Computed values

## CaGa2O4 in Ama2
r²SCAN results
remark: has imaginary modes
ε_inf: 3.20
n: 1.79
optical birefringence: 0.042
below-gap reflectance: 0.080
electronic polarizability α_e: 9.66 Å³ per formula unit
maximum polar-mode LO frequency ω_LO: 775 cm-1
measured: CaGa2O4 (phase not stated): refractive index 1.751 (at 589 nm, least principal value)

## Na2LiY3Se6 in C2/m
r2SCAN+rVV10 results
vibrational free energy at 50 K: 26 meV/atom
vibrational free energy at 100 K: 22 meV/atom
vibrational free energy at 200 K: 0.0 meV/atom
vibrational free energy at 298 K: -32 meV/atom
vibrational free energy at 600 K: -176 meV/atom
vibrational free energy at 1000 K: -426 meV/atom

## tetragonal Ba₂AlMoO₆ in I4/mmm
r2SCAN+U and HSE06 results
frequency of the strongest IR mode: 278 cm-1
integrated IR intensity (strongest peak): 5884 km/mol
infrared intensity sum: 12202 km/mol
maximum polar-mode LO frequency ω_LO: 723 cm-1

## monoclinic CsScGeS₃ in P2₁/m
r2SCAN+rVV10 results
r.m.s. amplitude of vibration of cesium parallel to the a axis at 298 K: 0.135 Å
rms vibrational amplitude of Cs in the b direction at 298 K: 0.123 Å
u_rms of Cs along c at 298 K: 0.158 Å
r.m.s. amplitude of vibration of scandium parallel to the a axis at 298 K: 0.110 Å
rms vibrational amplitude of Sc in the b direction at 298 K: 0.086 Å
u_rms of Sc along c at 298 K: 0.105 Å

## SrGe(PO4)2 in C2/c
r²SCAN results
frequency of the strongest IR mode: 955 cm-1
integrated IR intensity (strongest peak): 2141 km/mol
infrared intensity sum: 8762 km/mol
maximum polar-mode LO frequency ω_LO: 1230 cm-1

## MnTiO₃-I
r2SCAN+U results
combined compliance S11 + S12 (0 K): 2.67 1/TPa
compliance coefficient S13 (0 K): -1.13 1/TPa
compliance coefficient S33 (0 K): 5.12 1/TPa

## orthorhombic BaTe₂O₆ in Cmcm
r²SCAN results
average Ba vibrational frequency ω_av: 71 cm-1
average Te vibrational frequency ω_av: 219 cm-1
average O vibrational frequency ω_av: 427 cm-1

## GeSeS in Pmm2, at 300 K
r2SCAN+rVV10 results
third- to second-order force ratio F_3/F_2 in percent at classical thermal displacements: 16
Γ_4ph as a percentage of Γ_total for heat-carrying phonons: 10
tunnelling contribution as a percentage of thermal conductivity: 0.00

## Ba2S3 in I41md
r2SCAN+rVV10 results
average Ba vibrational frequency ω_av: 87 cm-1
average S vibrational frequency ω_av: 200 cm-1

## orthorhombic Ca₅Al₂Sb₆ in Pbam
r2SCAN+rVV10 results
r.m.s. amplitude of vibration of calcium parallel to the a axis at 298 K: 0.106 Å
rms vibrational amplitude of Ca in the b direction at 298 K: 0.111 Å
u_rms of Ca along c at 298 K: 0.114 Å
r.m.s. amplitude of vibration of aluminum parallel to the a axis at 298 K: 0.110 Å
rms vibrational amplitude of Al in the b direction at 298 K: 0.106 Å
u_rms of Al along c at 298 K: 0.102 Å

## monoclinic NaZn(CO₃)(OH) in Pc
r²SCAN results
average on-site force constant of Na: 43 N/m
average on-site force constant of Zn: 198 N/m
average on-site force constant of H: 247 N/m
average on-site force constant of C: 891 N/m
average on-site force constant of O: 391 N/m

## monoclinic K₂Sc₂NpS₆ in C2/m
r2SCAN+rVV10 results
r.m.s. amplitude of vibration of neptunium parallel to the a axis at 298 K: 0.078 Å
rms vibrational amplitude of Np in the b direction at 298 K: 0.076 Å
u_rms of Np along c at 298 K: 0.099 Å
r.m.s. amplitude of vibration of sulfur parallel to the a axis at 298 K: 0.094 Å
rms vibrational amplitude of S in the b direction at 298 K: 0.094 Å
u_rms of S along c at 298 K: 0.100 Å